- fluorine incorporated in place of oxygen in an amorphous In-Ga-O network (In-to-Ga ratio of 2 to 1), charge -1, as a fluoride ion, with two electrons trapped near it, with F bonded to Ga at 1.87 Å, In at 2.25 Å: r²SCAN (remark: a learned potential made the glass; in a larger cell the conduction band may take its electrons) highest harmonic wavenumber of the defect's atoms, with the host held 433 cm-1, Bader charge of that F -0.80 e
- Cl on O's site in amorphous InGaZnO4, charge -1, as a chloride ion, with two electrons trapped near it, with Cl bonded to Zn at 2.49 Å, In at 2.76 Å, In at 2.99 Å: r²SCAN (remark: a learned potential made the glass; the ion has left its site, so it's more like an interstitial near a neutral vacancy; in a larger cell the conduction band may take its electrons) highest harmonic wavenumber of the defect's atoms, with the host held 226 cm-1, Bader charge of that Cl -0.72 e
- interstitial Cl in amorphous In-Ga-Zn oxide (In:Ga:Zn = 3:1:1), charge -1, as a chloride ion, with Cl bonded to In at 2.62 Å, In at 2.80 Å: r²SCAN (remark: a learned potential made the glass) highest harmonic wavenumber of the defect's atoms, with the host held 233 cm-1, Bader charge of that Cl -0.69 e
- F_O defect in a-In-Ga-Zn-O with a cation ratio of In:Ga:Zn = 2:1:3, charge +1, as a fluoride ion, with F bonded to Ga at 1.87 Å, Zn at 2.15 Å, In at 2.49 Å: r²SCAN (remark: a learned potential made the glass) highest harmonic wavenumber of the defect's atoms, with the host held 446 cm-1, Bader charge of that F -0.80 e
- F on O's site in amorphous In-Ga-Zn oxide (In:Ga:Zn = 2:3:1), charge +1, as a fluoride ion, with F bonded to Ga at 1.86 Å, In at 2.13 Å: r²SCAN (remark: a learned potential made the glass) highest harmonic wavenumber of the defect's atoms, with the host held 488 cm-1, Bader charge of that F -0.77 e
- chlorine incorporated in place of oxygen in an amorphous Ga-Zn-O network (Ga-to-Zn ratio of 5 to 1), charge -1, as a chloride ion, with two electrons trapped near it, with Cl bonded to Ga at 2.31 Å, Ga at 2.55 Å, Zn at 2.61 Å: r²SCAN (remark: a learned potential made the glass; the ion has left its site, so it's more like an interstitial near a neutral vacancy) highest harmonic wavenumber of the defect's atoms, with the host held 338 cm-1, Bader charge of that Cl -0.66 e
- F interstitial in amorphous In-Zn-O (In:Zn = 5:1), charge -1, as a fluoride ion, with F bonded to In at 2.14 Å, In at 2.21 Å: r²SCAN (remark: a learned potential made the glass) highest harmonic wavenumber of the defect's atoms, with the host held 376 cm-1, Bader charge of that F -0.79 e
- N_O defect in a-In-Ga-Zn-O with a cation ratio of In:Ga:Zn = 1:2:1, charge -1, as a nitride ion, with N bonded to Ga at 1.89 Å, Ga at 1.89 Å, Zn at 1.96 Å, In at 2.10 Å: r²SCAN (remark: a learned potential made the glass) highest harmonic wavenumber of the defect's atoms, with the host held 685 cm-1, Bader charge of that N -1.61 e
- interstitial O in amorphous Ga-Zn oxide (Ga:Zn = 1:5), charge -2, as an oxide ion, with O bonded to Zn at 1.90 Å, Zn at 1.97 Å, Zn at 1.99 Å: r²SCAN (remark: a learned potential made the glass) highest harmonic wavenumber of the defect's atoms, with the host held 565 cm-1, Bader charge of that O -1.29 e
- nitrogen incorporated in place of oxygen in an amorphous In-Zn-O network (In-to-Zn ratio of 1 to 1), charge -1, as a nitride ion, with N bonded to Zn at 1.98 Å, In at 2.08 Å, In at 2.14 Å, In at 2.36 Å: r²SCAN (remark: a learned potential made the glass) highest harmonic wavenumber of the defect's atoms, with the host held 662 cm-1, Bader charge of that N -1.51 e
- chlorine interstitial (Cl_i) in a-In-Ga-Zn-O with In:Ga:Zn = 4:2:3, charge -1, as a chloride ion, with Cl bonded to Zn at 2.62 Å, In at 2.67 Å, Zn at 2.76 Å, In at 2.81 Å, In at 2.97 Å: r²SCAN (remark: a learned potential made the glass) highest harmonic wavenumber of the defect's atoms, with the host held 261 cm-1, Bader charge of that Cl -0.70 e
- chlorine incorporated in place of oxygen in an amorphous In-Ga-O network (In-to-Ga ratio of 3 to 1), charge -1, as a chloride ion, with two electrons trapped near it, with Cl bonded to In at 2.61 Å, In at 2.77 Å, In at 2.80 Å: r²SCAN (remark: a learned potential made the glass; in a larger cell the conduction band may take its electrons) highest harmonic wavenumber of the defect's atoms, with the host held 274 cm-1, Bader charge of that Cl -0.71 e
- one added water molecule (whole or as two hydroxyls) in amorphous In-Ga-Zn oxide (In:Ga:Zn = 1:3:2), charge 0, as two hydroxyls, with O bonded to Ga at 1.89 Å, Zn at 2.00 Å, Zn at 2.28 Å, and O bonded to Ga at 1.94 Å, Zn at 1.99 Å: r²SCAN (remark: a learned potential made the glass) highest harmonic wavenumber of the defect's atoms, with the host held 3687 cm-1, mean Bader charge of that O -1.29 e
- chlorine interstitial (Cl_i) in a-In-Ga-Zn-O with In:Ga:Zn = 2:1:2, charge -1, as a chloride ion, with Cl bonded to Zn at 2.42 Å, In at 2.62 Å, In at 2.72 Å, Zn at 2.84 Å: r²SCAN (remark: a learned potential made the glass) highest harmonic wavenumber of the defect's atoms, with the host held 242 cm-1, Bader charge of that Cl -0.66 e
- one added water molecule (whole or as two hydroxyls) in amorphous In-Ga-Zn oxide (In:Ga:Zn = 5:1:3), charge 0, as two hydroxyls, with O bonded to In at 2.09 Å, In at 2.21 Å, and O bonded to Zn at 2.06 Å, In at 2.16 Å, In at 2.45 Å: r²SCAN (remark: a learned potential made the glass) highest harmonic wavenumber of the defect's atoms, with the host held 3673 cm-1, mean Bader charge of that O -1.27 e